DFT results

* NaCuC₂ [P4/mmm]: GGA-PBEsol G_H 22.89 GPa, Young's modulus (Voigt–Reuss–Hill average) 58.93 GPa, second-order elastic constant C11 42.74 GPa, second-order elastic constant C12 14.53 GPa, second-order elastic constant C13 3.27 GPa